{"compound": "CrW", "space_group": "Pm-3m, #221", "system": "tungsten-site vanadium, dopant: V, 25%", "method": "TPSS", "N(E) within ~0.4 eV of E_F [states/eV per atom]": 0.570}